We ran GGA-PBE on tetragonal BaMnGe (P4/nmm, tetragonal) (-0.8% biaxial strain in the (001) plane) and found that its strain normal to the (001) plane is 1.290 %.
We ran revPBE on hexagonal WMoSb2 (P-6m2, hexagonal) (+1.6% biaxial strain in the (10-10) plane) and found that its calculated band gap is 0.0 eV.